Computed values

With r²SCAN with HSE06 band edges, we obtain for F incorporated on the O sublattice (F_O) in dolomite-type MgSnB2O6 an unpaired electron count at charge +1 of 0.00, an unpaired electron count at charge 0 of 1 and an unpaired electron count at charge -1 of 0.00.